Calculated properties

1. vanadium nitride (VN) (No. 187), vacancy-mediated migration of cobalt, N-substitutional, in a pair with V_N, rich limits at Δμ_i = 0 or zero vacancy formation energy, whichever is reached first, without other compounds: r²SCAN (remark: this method missed its lab check; an upper bound; a lower path may be missing; diffusion in real samples may be far faster) activation energy of diffusion with equilibrium vacancies (V-rich) 3.56 eV, activation energy of diffusion with equilibrium vacancies (N-rich) 6.27 eV
2. gas-phase dissociative electron attachment e⁻ + SiCpMe2 → SiCpMe⁻ (rearranged) + CH3: CCSD(T)//ωB97X-D3(BJ) (remark: not checked against measurements) thermochemical threshold energy at 0 K 1.78 eV
3. Rh(PF3)2 adsorbed on Rh(111): rev-vdW-DF2 shortest bond from adsorbate Rh to surface Rh 2.57 Å, Rh-P bond length within the adsorbate 2.18 Å, longest F-P bond length within the adsorbate 1.59 Å
4. hydrolysis of the Ga–P bond in the GaP cluster model Ga(OH)2(H2O)-PH2 by H2O in aqueous solution, no further explicit waters, etchant at 1 mol/L, hydrolysis: ωB97M-V/C-PCM//B3LYP-D4 (remark: this method missed its lab check; the change with temperature is unreliable; the metal has fewer neighbors than in many solids, so may react far more easily than its film; the metal may hold too few waters; ωB97M-V's barriers on metals are below measured ones) log10 of the Eyring rate per bond in s⁻¹ (80 °C, in pure water) -0.2, log10 of the Eyring rate per bond in s⁻¹ (160 °C, in pure water) 1.3
5. clean W(110) surface, reaction Hf(NEtMe)4 → Hf(NEtMe)3* + NEtMe* (Hf(NEtMe)4 = tetrakis(ethylmethylamido)hafnium) at a full inhibitor layer of butylphosphonic acid (bound by BuPO3H2 → PC4H10O3* + ½ H2; 5.4 per nm²), 1.48 nm² surface unit cell, gas-phase pressure of 10 Pa: transition-state theory on r2SCAN+rVV10 (remark: not checked against measurements; a surface atom is drawn up, over an unknown barrier; from a constrained structure, not a true saddle; its electronic state is in doubt; the final products' energy is unknown; the inhibitors move aside, over an unknown barrier; the top may be a constrained point on the way into the layer; with estimated vibrations) log10 of the net rate per site in s⁻¹, ignoring competing reactions (150 °C) -115.4, log10 of the net rate per site in s⁻¹, ignoring competing reactions (250 °C) -94.7, log10 of the net rate per site in s⁻¹, ignoring competing reactions (350 °C) -80.6
6. reactant complex of the gas-phase oxidative addition Rh(MeCp) + HI → RhH(MeCp)I, on the triplet surface: ωB97M-V//ωB97X-D3(BJ) (remark: not checked against measurements) enthalpy at 298 K relative to the separated reactants -72.3 kJ/mol
7. 5-atom molybdenum nucleus on the clean RuAl(110) surface, unreacted with the surface: r2SCAN+rVV10 (remark: this method missed its lab check; the slab's magnetism may be an artefact) energy of the heaped or upright form less the flat-lying form 0.60 eV
8. Al (No. 225), free-standing (111) nanofilm (thickness 2.99 nm), 13 monolayers: RPBE on rescaled r2SCAN geometries (remark: this method missed its lab check on elements' work functions) work function 3.96 eV
9. amorphous In-Ga-O with In:Ga = 1:1, O atom (of a hydroxyl; neighbours Ga at 1.89 Å (which has 3 O), In at 2.16 Å (7 O); H at 0.980 Å; 0.98 Å from the defect) at an O vacancy holding two H (charge +2; as one H on metal and a hydroxyl; the missing O was bonded to 1 In and 2 Ga; nearest metals Ga at 1.6 Å, In at 2.1 Å, Ga at 2.7 Å, Ga at 3.0 Å and In at 3.2 Å): r2SCAN ΔSCF (remark: a learned potential made the glass; without the cell's charged background, about 0.2 eV higher per unit of positive charge) core-level O 1s binding-energy shift (relative to its element's mean in the defect-free film) 1.63 eV
10. N_i at the (110) twin boundary in NiSi (MnP structure), 2.94 solute atoms/nm²: PBEsol + Landauer transport (remark: the same calculation in r2SCAN missed its lab check on pure metals' clean boundaries) specific resistance added to the clean boundary's 0.63 fΩ m², specific resistance 1.78 fΩ m², mean electron reflection probability 52.3 %, Landauer conductance per area 0.2942 ×10¹⁵ S/m²
11. alpha-quartz O2Si (No. 154), hafnium-for-silicon substitution adjacent to an oxygen vacancy, defect charge of 0: r²SCAN (remark: such values missed their lab check; the frozen core may make Si's shifts 10 to 20% too large) initial-state Si 2p binding-energy shift from the perfect crystal (one atom 2.1 Å from the defect's centre) -0.96 eV, initial-state Si 2p binding-energy shift from the perfect crystal (one atom 3.4 Å from the defect's centre) -0.18 eV, initial-state Si 2p binding-energy shift from the perfect crystal (one atom 3.7 Å from the defect's centre) -0.15 eV, initial-state Si 2p binding-energy shift from the perfect crystal (one atom 3.8 Å from the defect's centre) -0.13 eV, initial-state Si 2p binding-energy shift from the perfect crystal (one atom 4.5 Å from the defect's centre) -0.18 eV
12. SiH4 adsorbed on bare RuO2(110), coverage 0.85 per nm², intact: r2SCAN+rVV10 (remark: this method missed its lab check; the slab's magnetism is unchecked; the slab's magnetism is probably much exaggerated; at best metastable, as a reacted form is lower in r2SCAN+rVV10) adsorption energy (negative if bound) -1.02 eV
13. monoclinic O2Zr (No. 14), molybdenum-for-zirconium substitution, net magnetization 2 μB (q = 0), 3 μB (q = -1): DD-r2SCAN (remark: such values missed their lab check) relaxation energy (charge 0, from the geometry of charge -1) 1.31 eV, Huang Rhys factor (charge 0, from the geometry of charge -1) 30, effective phonon energy (charge 0, along the 0/-1 configuration coordinate) 39 meV, relaxation energy (charge -1, from the geometry of charge 0) 1.43 eV, Huang Rhys factor (charge -1, from the geometry of charge 0) 40, effective phonon energy (charge -1, along the 0/-1 configuration coordinate) 31 meV
14. CH3NH2* → CH3* + NH2* over Ni-terminated δ-Ni2Si (100) (b < a < c): harmonic transition-state theory on rev-vdW-DF2 (remark: this method missed its lab check on barriers) log10 of the forward rate constant in s⁻¹ (200 °C) -6.0, log10 of the forward rate constant in s⁻¹ (300 °C) -2.7, log10 of the forward rate constant in s⁻¹ (400 °C) -0.3, log10 of the backward rate constant in s⁻¹ (300 °C, per site at unit coverages) -3.8, log10 of the reaction probability per collision from the gas (300 °C) -7.2
15. gas-phase dissociative electron attachment e⁻ + SiH3CH2SiH2Me → CH3SiH2CH2SiH2⁻ + H, parent molecule: 1,3-disilabutane: r2SCAN-D4//ωB97X-D3(BJ) (remark: not checked against measurements) thermochemical threshold energy at 0 K 2.43 eV
16. a-In–Ga–Zn–O with cation ratio In:Ga:Zn = 2:1:1, Zn atom (neighbours O at 1.91, 1.93 and 1.99 Å; H at 1.66 Å; nearest metal Zn at 2.74 Å; 1.66 Å from the defect) at an O vacancy holding one H (charge -1; as H on metal; the missing O was bonded to 2 In and 2 Zn; nearest metals Zn at 1.5 Å, Zn at 2.1 Å, In at 2.5 Å, In at 2.5 Å and In at 2.9 Å): r2SCAN ΔSCF (remark: not checked against measurements; a learned potential made the glass; it may ionize in a larger cell; metals trap two of the electrons, and in HSE06 such forms are almost never as stable as charge +1; includes a lasting rearrangement of the glass; without the cell's charged background, about 0.2 eV higher per unit of positive charge) core-level Zn 2p binding-energy shift (relative to its element's mean in the defect-free film) -0.11 eV